Simulation summary

| Compound | Symmetry | Theory | PBEsol gap of the bands other than f, at the valence in the Hubbard-I limit [eV] |
|---|---|---|---|
| SrPb2NdGaTi3O12 | P1 | PBEsol | 1.9 |